Computed values

Formula  Space group  Theory  Remark  Result
BaIn2As2  P2_1/m, #11  DFT-r2SCAN  -  magnetic moment per atom 0.00 μB per atom
Gd2FeTe4  Fd-3m, #227  DFT-r2SCAN  the magnetic order is undecided  largest atom-resolved magnetic moment 7.07 Bohr magnetons; magnetisation μ0M 0.88 T; energy of the lowest non-ferromagnetic order relative to the ferromagnetic state 0.0 meV per magnetic atom
AgBi2O2Br3  Imm2  r²SCANh  -  V/N 22.8 Å3/atom
AgSbCl6  R-3  r²SCAN+rVV10  -  V/N 24.8 Å3/atom
RbFeMo2O8  P-3m1  r²SCAN+U  the magnetic order is undecided  magnetic moment per atom 0.00 μB per atom
barium metatantalate  P-31m, #162  PBE0  -  enthalpy of formation -3.15 eV/atom
TiH  R-3m  DFT-r2SCAN  -  V/N 10.0 Å3/atom
RbMo3Se3  P6_3/m, #176  DFT-r2SCAN  -  enthalpy of formation -0.85 eV/atom
Sillén-type BaBiO2Br  -  HSEsol  -  V/N 22.4 Å3/atom
Rb2Sr(O2)2  Fddd, #70  DFT-r2SCAN  -  ρ 3.57 g/cm^3; cohesive energy of the solid 3.64 eV/atom
Ba2Te3Cl  Cmmm  r²SCAN+rVV10  -  magnetic moment per atom 0.00 μB per atom
α-TiNBr  Pmmn  DFT-r2SCAN  -  ρ 4.13 g/cm^3